DFT results

| compound | system | method | remark | result |
|---|---|---|---|---|
| reaction Cu(iPr-amd)* → Cu* + iPr-amd* on Al-terminated θ-CuAl2(001) precovered with 3.8 CH3 per nm² | 1.83 nm² cell, iPr-amd: N,N'-diisopropylacetamidinate | rev-vdW-DF2 | this method missed its lab check on clean surfaces' barriers; the surface itself rearranges; the layer rearranges into a lower form than its reference; the search may have missed a lower arrangement of the layer | E<sub>a</sub> from the adsorbed reactant 0.78 eV; E<sub>TS</sub> relative to the gas-phase reactant -3.74 eV; ΔE<sub>TS</sub> relative to the clean surface (gas-phase reference for both) -0.04 eV |
| CHOH(ads) → CH(ads) + OH(ads) on ZrSi<sub>2</sub>(021) (Si termination, axis order c < a < b) | - | r2SCAN+rVV10//rev-vdW-DF2 | the same calculation in rev-vdW-DF2 missed its lab check | E<sub>a</sub> from the adsorbed reactant 1.00 eV |
| CH<sub>3</sub>C(C)OH* → CH<sub>2</sub>C(C)OH* + H* on Rh(211) | - | optB88-vdW//rev-vdW-DF2 | the same calculation in rev-vdW-DF2 missed its lab check | E<sub>a</sub> from the adsorbed reactant 0.42 eV |
| surface reaction CH<sub>2</sub>CN(a) → CH<sub>2</sub>(a) + CN(a) over Si-terminated IrSi(011) (axes b < a < c) | - | RPBE//rev-vdW-DF2 | the barrier may be far too high, as the path may not begin at the reactant's lowest pose | E<sub>a</sub> from the adsorbed reactant 1.66 eV |
| Al(CH<sub>3</sub>CH(CH<sub>2</sub>)CH<sub>3</sub>)(acac)* → Al(CH<sub>3</sub>CH(CH<sub>2</sub>)CH<sub>3</sub>)* + acac* on Al/Co-terminated CoAl(110) | acac: acetylacetonate | rev-vdW-DF2 | this method missed its lab check; the program warned about an electronic state; the saddle has no imaginary mode on a rigid slab; DFT didn't follow the whole path | E<sub>a</sub> from the adsorbed reactant 0.83 eV |
| dissociation step CCC(ad) → C2(ad) + C(ad) on δ-Ni<sub>2</sub>Si(100) with nickel termination (unit cell with b < a < c) | - | RPBE//rev-vdW-DF2 | the surface itself rearranges | E<sub>a</sub> from the adsorbed reactant 1.51 eV |
| HCOOH(a) → CHOH(a) + O(a) on the Mo(110) surface with a preadsorbed oxygen density of 10.7 atoms/nm² | supercell area of 1.12 nm² | r2SCAN+rVV10//rev-vdW-DF2 | the same calculation in rev-vdW-DF2 missed its lab check on clean surfaces' barriers; the layer rearranges into a lower form than its reference; the layer has a lower arrangement that the search missed; the barrier may be far too high, as the path may not begin at the reactant's lowest pose; counts from the reactant's rearranged layer; the top may be too high, as its layer is in a higher form than the reactant's | E<sub>a</sub> from the adsorbed reactant 1.23 eV |
| Ta(NH<sub>2</sub>)F* → Ta(NH)F* + H* on the N-terminated ε-TaN(10-11) surface | - | RPBE//rev-vdW-DF2 | - | E<sub>a</sub> from the adsorbed reactant 0.95 eV |
| loss of one H atom from adsorbed SiH<sub>2</sub>F to the surface, forming SiHF* and H*, on Si-terminated Mo<sub>5</sub>Si<sub>3</sub>(110) | - | r2SCAN+rVV10//rev-vdW-DF2 | the same calculation in rev-vdW-DF2 missed its lab check; the barrier may be too low, as DFT didn't follow the whole path | E<sub>a</sub> from the adsorbed reactant 0.61 eV |
| loss of one I atom from adsorbed SiHI to the surface, forming SiH* and I*, on Si-terminated Mo<sub>3</sub>Si(110) | - | RPBE//rev-vdW-DF2 | - | E<sub>a</sub> from the adsorbed reactant 0.08 eV |
| the reaction NO* → N* + O* on Mo/N-terminated β-Mo2N(001) | - | r2SCAN+rVV10//rev-vdW-DF2 | the same calculation in rev-vdW-DF2 missed its lab check | E<sub>a</sub> from the adsorbed reactant 0.37 eV |
| the reaction CH2CHCC* → CHCHCC* + H* on Al-terminated Al3Ta(110) | - | RPBE//rev-vdW-DF2 | - | E<sub>a</sub> from the adsorbed reactant 1.19 eV |